Simulation summary

formula; case; functional; remark; smallest-magnitude principal value of the ¹³C hyperfine tensor [MHz]; A(¹³C) principal value (second largest in magnitude) [MHz]; largest-magnitude principal value of the ¹³C hyperfine tensor [MHz]; part of the ¹³C hyperfine constant a_iso due to core-electron spin polarization [MHz]
4H-carborundum; substitutional Cl on the C site complexed with substitutional P on the C site, 4H polytype, charge -1, spin 1/2, on the hexagonal site of C and the quasi-cubic site of C, about C1 symmetry, nucleus: C with 4 Si at 1.87 to 1.89 Å, 4.42 Å from the atom with the most spin; HSE06; probably depends on the cell's size; 20.4; 20.6; 24.7; -0.95